Calculated properties

crystal, symmetry, system, experiment, theory, remark, result
WMo3S4Te4, P3m1, "Br_Te (site 1 of 4), 1/12 substitution", -, rev-vdW-DF2, doubtful, lattice constant c 26.45 Å
hexagonal diamond Si, -, "H_i⁰, pure-element reservoirs, 36-atom supercell", -, DFT-LDA, doubtful: it includes the strain energy of another functional's geometry, formation enthalpy 1.1 eV
Au3Ag2Cu7, P-4m2, -, -, GGA-PBEsol, -, length of lattice vector a 3.775 Å; lattice constant c 11.55 Å
CdBeSeTe, P3m1, "Bi substituting for Se, 1 in 9", -, SevenNet-l3i5 (machine-learned potential), -, substitutional energy 2.4 eV
B2NP, R3m, -, -, GGA-PBE, -, average electron effective mass 0.41 m_e
AgCuIn4, I422, -, -, AM05, -, computed E_g 0.0 eV
Zn5SSe2Te2, R3m, "(11-20) surface, 4.1 Å film", -, DFT-LDA, doubtful: it includes the strain energy of another functional's geometry, surface energy γ 0.3 J/m2
hexagonal MoSi2(0001), -, thickness t = 4.4 Å, MoSi2 (I4/mmm): work function 4.5 eV, r²SCAN, -, work function Φ 4.2 eV